DFT results

compound & symmetry & system & functional & theoretical band-gap energy [eV] & measured \\
\hline
Bi2SbAsSeTe5 & Pm & sheet, 2 layers & HSE06@PBE & 0.63 & - \\
(110)-oriented aluminium surface & - & 17.0 Å film & rSCAN & 0.00 & bulk Al (Fm-3m): band gap 0 eV (a metal, no gap) \\